Hf3S2Se2Te2 (#156), -1.5% (0001) biaxial strain
functional: DFT-LDA
density of states within about 0.2 eV of the Fermi level: 0.239 states/eV per atom